{"compound": "Sb2Te3", "system": "recoiling Te atom, tetradymite structure, bonded to 6 Sb, 140-atom cell at 0 K, at r2SCAN+rVV10's lattice, kicked along [0.66 -1 0.34 -0.02], 48° from pointing at a bonded neighbour, on a line that passes 0.9 Å from the Te atom 4.2 Å ahead, one trajectory after a recoil of 15.7 eV", "method": "HSE06 on r²SCAN geometries", "remark": "not checked against measurements", "trajectory maximum of E_pot − E_pot(perfect crystal) [eV]": 11.76}